DFT results

Ru(0001), with a quarter layer of O in hcp hollows (2×2), surface Ru atom (bonded to O and 9 Ru, and to O of the adsorbate; 1.1 Å below the adsorbate-free surface's top heavy atom) beside intact adsorbed Si(OEt)4, coverage 0.99 per nm² by r2SCAN+rVV10 → bond length Ru-O 2.03 Å, shortest bond length Ru-Ru 2.55 Å, longest bond length Ru-Ru 2.90 Å, bond length Ru-O (to the adsorbate) 2.49 Å